With r2SCAN, we obtain for a neutral O vacancy (V_O) in scandium aluminate (R3̄, no. 148) (relative to the pure elements, supercell of 40 atoms) (remark: doubtful: it includes the strain energy of another functional's geometry) a formation energy of 7.26 eV.

With HSE06@PBE, we obtain for a neutral O vacancy (V_O) in a sheet of ZnH₂O₂ (35-atom simulation cell) a calculated maximum gap around the Fermi energy of 3.913 eV and a calculated energy of the lowest unoccupied state relative to the highest occupied state of 3.913 eV.

With rSCAN, we obtain for a vanadium dopant on a Cr site in chromium tetraboride (Immm, no. 71) (dopant: V, 25%) an average DOS within approximately ±0.4 eV of the Fermi level of 0.180 states/eV per atom.

Calculations on a F dopant on an O site (F_O) in orthorhombic lithium superoxide (on 1 of 16 sublattice sites) with PBEsol (remark: doubtful) yield an average DOS within approximately ±0.4 eV of the Fermi level of 0.536 states/eV per atom.